{"compound": "HZO", "space_group": "Pc", "system": "F-on-O substitution neighboring interstitial H, polar orthorhombic phase, Hf and Zr in alternate (001) planes, charge +1, spin 1/2, on the O site with 1 Hf and 2 Zr at a mean 2.11 Å, about C1 symmetry, nucleus: Hf with 7 O at 2.05 to 2.24 Å, 3.4 Å from the atom with the most spin", "method": "r2SCAN on HSE06 geometries", "remark": "this charge is never the stable one", "atomic spin population (Voronoi partitioning) [electrons]": 0.021}
{"compound": "wurtzite AlN", "space_group": "P63mc", "system": "P on N's site, charge +3, spin 1/2, about C1 symmetry, nucleus: P with 1 N at 1.78 Å and 4 Al at 2.22 to 2.51 Å, part of the defect and with the most spin", "method": "HSE06 hybrid DFT", "remark": "a lower, rearranged state exists", "atomic spin population (Voronoi partitioning) [electrons]": 0.527, "s-projected spin magnetization within the atom's PAW sphere [electrons]": 0.009, "integrated p spin density inside the atomic PAW sphere [electrons]": 0.312, "Nd↑ − Nd↓ in the atom's PAW sphere [electrons]": 0.009}
{"compound": "α-gallium(III) nitride", "system": "N monovacancy neighboring interstitial H, charge +1, spin 1/2, about Cs symmetry, nucleus: Ga with 4 N at 1.94 to 1.95 Å, 3.12 Å from the atom with the most spin, mean of 2 alike", "method": "r2SCAN on HSE06 geometries", "remark": "this charge is never the stable one", "atomic spin population (Voronoi partitioning) [electrons]": 0.008}
{"compound": "monoclinic HfO2", "space_group": "P21/c", "system": "Nb on Hf's site, charge -1, spin 1, about C1 symmetry, nucleus: Hf with 7 O at 2.05 to 2.26 Å, 3.39 Å from the atom with the most spin", "method": "HSE06 hybrid DFT", "atomic spin population (Voronoi partitioning) [electrons]": 0.009, "Nd↑ − Nd↓ in the atom's PAW sphere [electrons]": 0.007}
{"compound": "4H-silicon carbide", "space_group": "P6_3mc", "system": "B-on-C substitution, 4H polytype, charge 0, spin 1/2, on the quasi-cubic site of C, about C1 symmetry, nucleus: Si with 3 C at 1.87 to 1.90 Å and 1 B at 1.99 Å, 1.99 Å from the atom with the most spin", "method": "HSE06 hybrid DFT", "atomic spin population (Voronoi partitioning) [electrons]": 0.093, "s-projected spin magnetization within the atom's PAW sphere [electrons]": 0.004, "integrated p spin density inside the atomic PAW sphere [electrons]": 0.054, "Nd↑ − Nd↓ in the atom's PAW sphere [electrons]": 0.013}
{"compound": "MgO", "space_group": "Fm-3m", "system": "P on O's site, charge 0, spin 1/2, about D3d symmetry, nucleus: P with 6 Mg at 2.31 Å, part of the defect and with the most spin", "method": "HSE06 hybrid DFT", "atomic spin population (Voronoi partitioning) [electrons]": 0.594, "s-projected spin magnetization within the atom's PAW sphere [electrons]": 0.007, "integrated p spin density inside the atomic PAW sphere [electrons]": 0.387, "Nd↑ − Nd↓ in the atom's PAW sphere [electrons]": 0.001}
{"compound": "diamond cubic Si", "space_group": "Fd-3m", "system": "Au on Si's site next to interstitial F, charge 0, spin 1, about Cs symmetry, nucleus: Si with 3 Si at 2.33 to 2.34 Å and 1 Au at 2.43 Å, with the most spin, mean of 3 alike", "method": "HSE06 hybrid DFT", "remark": "the ground state is unsure", "atomic spin population (Voronoi partitioning) [electrons]": 0.291, "s-projected spin magnetization within the atom's PAW sphere [electrons]": 0.013, "integrated p spin density inside the atomic PAW sphere [electrons]": 0.108, "Nd↑ − Nd↓ in the atom's PAW sphere [electrons]": 0.003}
{"compound": "zircon-type hafnium orthosilicate", "system": "Si monovacancy, charge -1, spin 1/2, about C1 symmetry, nucleus: Hf with 8 O at 1.97 to 2.40 Å, 3.2 Å from the atom with the most spin", "method": "PBEsol on HSE06 geometries", "atomic spin population (Voronoi partitioning) [electrons]": -0.001}
{"compound": "A-type lanthana", "system": "oxygen divacancy, charge -2, spin 1, on the O site with 6 La at a mean 2.73 Å and the O site with 4 La at a mean 2.39 Å, about Cs symmetry, nucleus: La with 7 O at 2.35 to 2.80 Å, 5.36 Å from the atom with the most spin, mean of 2 alike", "method": "PBEsol on HSE06 geometries", "atomic spin population (Voronoi partitioning) [electrons]": 0.031}
{"compound": "alpha-quartz silicon dioxide", "system": "interstitial Fe, charge +2, spin 2, about C1 symmetry, nucleus: O with 2 Si at 1.64 to 1.68 Å and 1 Fe at 2.31 Å, 2.31 Å from the atom with the most spin", "method": "r2SCAN on HSE06 geometries", "atomic spin population (Voronoi partitioning) [electrons]": 0.031}
{"compound": "IGZO", "space_group": "P2/m", "system": "Fe-on-Ga substitution, Ga and Zn ordered in rows, charge +1, spin 2, about Cs symmetry, nucleus: Fe with 5 O at 1.81 to 1.98 Å, part of the defect and with the most spin", "method": "r2SCAN on HSE06 geometries", "atomic spin population (Voronoi partitioning) [electrons]": 3.383}
{"compound": "zinc-blende gallium(III) arsenide", "system": "N-on-As substitution neighboring a Ga monovacancy, charge -2, spin 1/2, about C1 symmetry, nucleus: Ga with 4 As at 2.46 to 2.50 Å, 2.47 Å from the atom with the most spin", "method": "r2SCAN on HSE06 geometries", "atomic spin population (Voronoi partitioning) [electrons]": 0.032}
{"compound": "B4 zinc(II) oxide", "system": "Cu-on-Zn substitution neighboring a N-on-O substitution, charge +2, spin 1, about Cs symmetry, nucleus: Cu with 2 O at 1.85 Å and 1 N at 1.87 Å, part of the defect, 1.87 Å from the atom with the most spin", "method": "PBEsol on HSE06 geometries", "atomic spin population (Voronoi partitioning) [electrons]": 0.423}
{"compound": "β-Si3N4", "space_group": "P63/m", "system": "C on N's site next to C on Si's site, charge 0, spin 1/2, on the N site with 3 Si at a mean 1.73 Å, about Cs symmetry, nucleus: Si with 3 N at 1.72 to 1.75 Å and 1 C at 1.86 Å, 1.86 Å from the atom with the most spin", "method": "r2SCAN on HSE06 geometries", "atomic spin population (Voronoi partitioning) [electrons]": 0.015}
{"compound": "sinoite (disilicon dinitride oxide)", "system": "F-on-O substitution neighboring a N monovacancy, charge -1, spin 1/2, about C1 symmetry, nucleus: Si with 3 N at 1.75 to 1.77 Å and 1 Si at 2.51 Å, 2.51 Å from the atom with the most spin", "method": "r2SCAN on HSE06 geometries", "atomic spin population (Voronoi partitioning) [electrons]": 0.182}
{"compound": "zinc-blende GeSi", "system": "Si monovacancy neighboring interstitial H, an ordered alloy, charge -1, spin 1, about C3v symmetry, nucleus: Si with 4 Ge at 2.40 Å, 6.14 Å from the atom with the most spin, mean of 3 alike", "method": "r2SCAN on HSE06 geometries", "atomic spin population (Voronoi partitioning) [electrons]": 0.011}
{"compound": "anatase (titania)", "system": "Cu-on-Ti substitution, charge +1, spin 2, about Cs symmetry, nucleus: Ti with 6 O at 1.84 to 2.28 Å, 3.32 Å from the atom with the most spin", "method": "PBEsol on HSE06 geometries", "remark": "a lower, rearranged state exists", "atomic spin population (Voronoi partitioning) [electrons]": -0.035}
{"compound": "cassiterite (stannic oxide)", "system": "Al-on-Sn substitution, charge 0, spin 1/2, about C2v symmetry, nucleus: Sn with 6 O at 2.07 to 2.10 Å, 3.67 Å from the atom with the most spin, mean of 2 alike", "method": "r2SCAN on HSE06 geometries", "atomic spin population (Voronoi partitioning) [electrons]": -0.002}